* CaCr$_{2}$O$_{4}$ spinel, temperature: 600: Boltzmann equation in r2SCAN+U (remark: without scattering by spins) average lattice thermal conductivity at 600 K (r2SCAN+U) 8.50 W/(m K), κ$_{lat}$ along the lowest-conductivity axis (T = 600 K, BTE, r²SCAN+U) 8.52 W/(m K), lattice thermal conductivity anisotropy κ$_{max}$/κ$_{min}$ at 600 K (r2SCAN+U, BTE) 1.00